PBEsol gives Mn_Cr (site 1 of 2) in CaCr2HfO6 [R3] (1 in 8) a theoretical gap between filled and empty levels of 0.000 eV.